Within r2SCAN, W on Ga's site with added H near the interface of amorphous HfO2 on amorphous InGa3Zn2O8 (5.8 Å into the amorphous InGa3Zn2O8 from interface 1) (remark: one site in one model; includes a wider rearrangement of the stack; not checked against measurements) is found to have a hydrogen binding energy (positive when bound, relative to the free atom) for a charge-conserving reaction at q = +3 of 2.65 eV, a binding energy with respect to atomic H (positive = exothermic binding) at E_F = E_V of amorphous InGa3Zn2O8 of 4.62 eV, an E_bind of H (isolated-atom reference, positive = stable against loss of the atom), E_F at mid-gap of amorphous InGa3Zn2O8 of 3.77 eV and an energy released on binding a free H atom, with the Fermi level at the conduction-band minimum of amorphous InGa3Zn2O8 of 2.92 eV. V_O–H complex near the a-Al2O3/a-In3GaZn2O8 interface (in the amorphous In3GaZn2O8, 0.6 Å away from interface 2) was studied in HSE06 (remark: one site in one model; not checked against measurements), where its hydrogen binding energy (positive when bound, relative to the free atom) for a charge-conserving reaction at q = +1 equals 3.42 eV. a Si dangling bond (backed by two N and one O) with added H near the interface of Si2N2O on Si(001) (in the amorphous Si2N2O, 3.5 Å away from interface 1) was studied in HSE06 (remark: one site in one model; a lower structure may be missing; not checked against measurements), where its hydrogen binding energy (positive when bound, relative to the free atom) for a charge-conserving reaction at q = 0 equals 4.08 eV, its hydrogen binding energy referenced to the free atom for a Fermi level at the silicon valence band edge (positive when bound) equals 4.08 eV, its dissociation energy to release a free H atom with the Fermi level at midgap of Si (positive if bound) equals 4.08 eV and its E_bind (isolated H atom reference, E_F = E_CBM(Si), > 0 if bound) equals 4.08 eV. V_In–H complex near the a-HfO2/a-In2O3 interface (in the amorphous In2O3, 3.0 Å away from interface 1) was studied in HSE06 (remark: one site in one model; includes a wider rearrangement of the stack; not checked against measurements), where its hydrogen binding energy (positive when bound, relative to the free atom) for a charge-conserving reaction at q = +1 equals 3.96 eV, its hydrogen binding energy (positive when bound, relative to the free atom) for a charge-conserving reaction at q = 0 equals 5.01 eV, its hydrogen binding energy (positive when bound, relative to the free atom) for a charge-conserving reaction at q = -1 equals 5.49 eV, its hydrogen binding energy (positive when bound, relative to the free atom) for a charge-conserving reaction at q = -2 equals 7.05 eV, its binding energy with respect to atomic H (positive = exothermic binding) at E_F = E_V of amorphous In2O3 equals 5.99 eV and its E_bind of H (isolated-atom reference, positive = stable against loss of the atom), E_F at mid-gap of amorphous In2O3 equals 4.78 eV. Within HSE06, an O vacancy with added H near the interface of SiO2 on Si(001) (model 2) (0.8 Å into the Si from interface 1) (remark: one site in one model; not checked against measurements) is found to have a hydrogen binding energy referenced to the free atom for a Fermi level at the silicon valence band edge (positive when bound) of 2.13 eV. Within HSE06, an extra H atom at the dangling bond of a Si atom bound to three C atoms near the interface in model 3 of SiO2 on the (0001) and (000-1) faces of 4H-SiC (Si-face (0001) 4H-SiC under study at interface 1 with SiO2, defect depth 0.7 Å in the 4H-SiC) (remark: one site in one model; a lower structure may be missing; this method missed its lab check) is found to have a hydrogen binding energy (positive when bound, relative to the free atom) for a charge-conserving reaction at q = 0 of 3.87 eV, a binding energy with respect to free atomic hydrogen (positive when bound) for E_F at the valence band edge of 4H-SiC of 2.33 eV, an E_bind(H) (isolated-atom reference, exothermic positive, E_F at midgap of 4H-SiC) of 3.87 eV and a BE w.r.t. free H atom (positive = bound, E_F at 4H-SiC CB edge) of 3.57 eV. Within HISS, near-interface Sn_In plus H in an a-HfO2/a-In3GaZn2O8 stack (in the amorphous In3GaZn2O8, 3.1 Å away from interface 1) (remark: one site in one model; not checked against measurements) is found to have a binding energy with respect to atomic H (positive = exothermic binding) at E_F = E_V of amorphous In3GaZn2O8 of 5.35 eV, an E_bind of H (isolated-atom reference, positive = stable against loss of the atom), E_F at mid-gap of amorphous In3GaZn2O8 of 3.75 eV and an energy released on binding a free H atom, with the Fermi level at the conduction-band minimum of amorphous In3GaZn2O8 of 2.16 eV. Within HSE06, N on O's site with added H near the interface of amorphous HfO2 on amorphous InGaZn4O7 (2.7 Å into the amorphous InGaZn4O7 from interface 1) (remark: one site in one model; includes a wider rearrangement of the stack; the passivant doesn't stay bonded at the defect; its depth differs with its charge; not checked against measurements) is found to have a hydrogen binding energy (positive when bound, relative to the free atom) for a charge-conserving reaction at q = +3 of 3.43 eV and a hydrogen binding energy (positive when bound, relative to the free atom) for a charge-conserving reaction at q = +2 of 2.70 eV. Within r²SCAN+rVV10, the H-decorated O dangling bond at an Al–O–Al site near the interface of monolayer MoS2 capped with amorphous Al2O3 (in the amorphous Al2O3, 1.2 Å away from interface 1) (remark: one site in one model; a lower structure may be missing; not checked against measurements) is found to have a hydrogen binding energy (positive when bound, relative to the free atom) for a charge-conserving reaction at q = 0 of 5.27 eV, a binding energy (positive if bound) relative to a free H atom (Fermi level at the VBM of monolayer MoS2) of 5.27 eV, a binding energy (positive if bound) relative to a free H atom (Fermi level at mid-gap of monolayer MoS2) of 4.55 eV and a binding energy (positive if bound) relative to a free H atom (Fermi level at the CBM of monolayer MoS2) of 3.69 eV. Within r2SCAN, the N-for-O substitution with H introduced near the bixbyite In2O3(001)/amorphous Al2O3 heterointerface (at a depth of 2.5 Å from interface 1 in bixbyite In2O3) (remark: one site in one model; not checked against measurements) is found to have a hydrogen binding energy (positive when bound, relative to the free atom) for a charge-conserving reaction at q = 0 of 4.22 eV, a binding energy with respect to free atomic hydrogen for a mid-gap Fermi level in bixbyite-type In2O3 (positive means favourable) of 4.22 eV and a hydrogen binding energy referenced to the isolated atom in the n-type limit (Fermi energy at the CBM of bixbyite In2O3, positive if favorable) of 3.71 eV. an N vacancy with added H near the interface of pseudomorphic Al0.25Ga0.75N on GaN(0001) (depth 1.6 Å in the GaN, Ga-polar (0001) face against Al0.25Ga0.75N, interface 1) was studied in r2SCAN (remark: one site in one model; not checked against measurements), where its hydrogen binding energy (positive when bound, relative to the free atom) for a charge-conserving reaction at q = 0 equals 2.31 eV and its hydrogen binding energy referenced to the isolated atom in the n-type limit (Fermi energy at the CBM of GaN, positive if favorable) equals 2.26 eV. V_O–H complex near the a-Al2O3/a-InGaZnO4 interface (in the amorphous InGaZnO4, 6.6 Å away from interface 2) was studied in r2SCAN (remark: one site in one model; includes a wider rearrangement of the stack; the passivant doesn't stay bonded at the defect; not checked against measurements), where its hydrogen binding energy (positive when bound, relative to the free atom) for a charge-conserving reaction at q = +1 equals 3.11 eV. Within r2SCAN, V_O–H complex near the a-Al2O3/a-SiO2 interface (in the amorphous Al2O3, 1.2 Å away from interface 1) (remark: one site in one model; a nearby site is lower; a lower state of another sort isn't counted; includes a wider rearrangement of the stack; a lower structure may be missing; the passivant doesn't stay bonded at the defect; not checked against measurements) is found to have a binding energy with respect to atomic H (positive = exothermic binding) at E_F = E_V of amorphous Al2O3 of 3.53 eV. an O vacancy with added H near the interface of amorphous SiO2 on amorphous InGaZnO4 (2.2 Å into the amorphous InGaZnO4 from interface 2) was studied in HSE06 (remark: one site in one model; the defect moves or rebonds away from this site; an unsure charge correction; a lower structure may be missing; the passivant doesn't stay bonded at the defect; includes a wider rearrangement of the stack; not checked against measurements), where its binding energy with respect to atomic H (positive = exothermic binding) at E_F = E_V of amorphous InGaZnO4 equals 5.88 eV, its E_bind of H (isolated-atom reference, positive = stable against loss of the atom), E_F at mid-gap of amorphous InGaZnO4 equals 4.57 eV and its energy released on binding a free H atom, with the Fermi level at the conduction-band minimum of amorphous InGaZnO4 equals 3.26 eV. Within HSE06, an As dangling bond (backed by two Ga and one As) with added H near the interface of Al2O3 on As-terminated GaAs(001) (1.2 Å from interface 2 on the GaAs side, bottom As-terminated GaAs(001) surface in contact with Al2O3) (remark: one site in one model; a lower structure may be missing; not checked against measurements) is found to have an energy cost of removing the bound H as a free atom with the Fermi energy at the valence band edge E_v of GaAs of 2.41 eV, an energy cost of removing the bound H as a free atom with E_F at mid-gap of GaAs of 1.79 eV and a hydrogen binding energy referenced to the isolated atom in the n-type limit (Fermi energy at the CBM of GaAs, positive if favorable) of 1.16 eV. Cl on S's site with added H near the interface of amorphous HfO2 on monolayer MoS2 (distance to interface 1 = 1.3 Å, in 1L-MoS2) was studied in HISS (remark: one site in one model; includes a wider rearrangement of the stack; not checked against measurements), where its hydrogen binding energy (positive when bound, relative to the free atom) for a charge-conserving reaction at q = 0 equals 3.23 eV and its hydrogen binding energy (positive when bound, relative to the free atom) for a charge-conserving reaction at q = -1 equals 2.93 eV. an N DB (two Si backbonds) + H near the Si3N4/Si(001) interface (in the amorphous Si3N4, 4.1 Å away from interface 2) was studied in HSE06 (remark: one site in one model; a lower structure may be missing; not checked against measurements), where its hydrogen binding energy (positive when bound, relative to the free atom) for a charge-conserving reaction at q = 0 equals 4.60 eV, its hydrogen binding energy referenced to the free atom for a Fermi level at the silicon valence band edge (positive when bound) equals 4.32 eV, its dissociation energy to release a free H atom with the Fermi level at midgap of Si (positive if bound) equals 3.75 eV and its E_bind (isolated H atom reference, E_F = E_CBM(Si), > 0 if bound) equals 3.19 eV. Within HSE06+D3(BJ), the H-decorated O dangling bond at an Hf–O–Hf site near the interface of monolayer WSe2 capped with amorphous HfO2 (in the amorphous HfO2, 1.6 Å away from interface 1) (remark: one site in one model; a lower structure may be missing; not checked against measurements) is found to have a hydrogen binding energy (positive when bound, relative to the free atom) for a charge-conserving reaction at q = 0 of 5.15 eV, a binding energy (positive if bound) relative to a free H atom (Fermi level at the VBM of monolayer WSe2) of 4.26 eV, a binding energy (positive if bound) relative to a free H atom (Fermi level at mid-gap of monolayer WSe2) of 3.39 eV and a binding energy (positive if bound) relative to a free H atom (Fermi level at the CBM of monolayer WSe2) of 2.52 eV. an N dangling bond (backed by two Si) with added H near the interface of SiO2 on Si3N4 (in the amorphous Si3N4, 6.6 Å away from interface 2) was studied in r2SCAN (remark: one site in one model; a lower structure may be missing; not checked against measurements), where its hydrogen binding energy (positive when bound, relative to the free atom) for a charge-conserving reaction at q = +1 equals 4.06 eV, its hydrogen binding energy (positive when bound, relative to the free atom) for a charge-conserving reaction at q = 0 equals 4.59 eV, its binding energy with respect to atomic H (positive = exothermic binding) at E_F = E_V of amorphous Si3N4 equals 4.35 eV, its E_bind of H (isolated-atom reference, positive = stable against loss of the atom), E_F at mid-gap of amorphous Si3N4 equals 3.76 eV and its energy released on binding a free H atom, with the Fermi level at the conduction-band minimum of amorphous Si3N4 equals 1.98 eV. an O vacancy with added H near the interface of amorphous Al2O3 on amorphous InGaZn4O7 (0.2 Å into the amorphous InGaZn4O7 from interface 2) was studied in HISS (remark: one site in one model; the passivant doesn't stay bonded at the defect; includes a wider rearrangement of the stack; not checked against measurements), where its hydrogen binding energy (positive when bound, relative to the free atom) for a charge-conserving reaction at q = +1 equals 3.63 eV and its energy released on binding a free H atom, with the Fermi level at the conduction-band minimum of amorphous InGaZn4O7 equals 2.64 eV. Within r2SCAN, a Si dangling bond (backed by two O and one Si) with added H near the interface of SiO2 on Si0.75Ge0.25(110) strained to Si (in the amorphous SiO2, 1.4 Å away from interface 1) (remark: one site in one model; a lower structure may be missing; the same calculation in HSE06 missed its lab check) is found to have a hydrogen binding energy (positive when bound, relative to the free atom) for a charge-conserving reaction at q = 0 of 3.82 eV, an energy cost of removing the bound H as a free atom with the Fermi energy at the valence band edge E_v of Si0.75Ge0.25 of 3.77 eV, an energy cost of removing the bound H as a free atom with E_F at mid-gap of Si0.75Ge0.25 of 3.82 eV and a hydrogen binding energy referenced to the isolated atom in the n-type limit (Fermi energy at the CBM of Si0.75Ge0.25, positive if favorable) of 3.82 eV.